Calculated properties

Formula & Theory & Result \\
\hline
substitutional As on Ge site 3 of plane 5, with 2 Ge and 2 Si nearest neighbors, in sample 22 of an amorphous Ti0.50(Si,Ge)0.50 contact to Si0.5Ge0.5 & r2SCAN (VASP, relaxed) & energy change on segregation from the bulk -0.29 eV; ΔΦBn -0.816 eV; dopant-induced volume change 1.71 Å^3 \\
substitutional Ga on Si site 1 (2 Ge and 2 Si neighbors) in layer 4 of the a-Ti0.50(Si,Ge)0.50/Si0.5Ge0.5 interface (sample 14) & r2SCAN (VASP, unrelaxed, k points: 2) & energy change on segregation from the bulk -0.24 eV; ΔΦBn 0.695 eV \\
Ga for Si in the film (site 1, with 2 Ti and 4 Si as neighbours) at a contact of amorphous Ti0.50Si0.50 on Si, sample 6 & r2SCAN (our DFT code, on VASP's structure) & energy change on segregation from the bulk -0.87 eV; ΔΦBn 0.071 eV \\
Se-doped a-Ti0.62(Si,Ge)0.38/Si0.5Ge0.5 contact (sample 3, dopant on Ge site 3 in plane 3, next to 1 Ti, 1 Ge and 2 Si) & HSE06 + spin-orbit coupling & energy change on segregation from the bulk -2.28 eV; ΔΦBn -0.540 eV \\
Si-site B at the junction of amorphous Ti0.50Si0.50 with Si (sample no. 23, layer 1, site no. 1, local environment: 1 Ti, 4 Si) & r2SCAN (VASP, relaxed) & energy change on segregation from the bulk -0.62 eV; ΔΦBn 0.133 eV; dopant-induced volume change -8.07 Å^3 \\
sample 1 of the a-Ti0.50(Si,Ge)0.50/Si0.5Ge0.5 contact stack with B in place of Si in the amorphous layer (site 2, coordination shell of 2 Ti, 3 Ge and 2 Si) & HSE06 + spin-orbit coupling & energy change on segregation from the bulk -0.76 eV; ΔΦBn 0.168 eV \\
substitutional S on Si site 8, coordinated by 5 Ti and 4 Si, on the film side of the interface between Si and amorphous Ti0.50Si0.50 (wide sample 10) & HSE06 + spin-orbit coupling & energy change on segregation from the bulk -1.72 eV; ΔΦBn 0.018 eV \\
wide sample 6 of the C-doped a-Ti0.50(Si,Ge)0.50/Si0.5Ge0.5 contact stack (dopant on Ge site 24 of the film, coordination shell of 7 Ti) & HSE06 + spin-orbit coupling & energy change on segregation from the bulk -0.57 eV; ΔΦBn -0.073 eV \\